First-principles data

r²SCAN+rVV10 gives SiMeCl3 adsorbed on bare Co(0001) (1.19 intact molecules per nm²) (remark: at best metastable, as a reacted form is lower in r2SCAN+rVV10) a shortest Cl-Co bond length between adsorbate and surface of 2.87 angstrom, a largest change in Si–Cl bond distance upon adsorption of 0.017 angstrom, a largest change in Si–C bond distance upon adsorption of -0.007 angstrom and a largest change in C–H bond distance upon adsorption of 0.005 angstrom.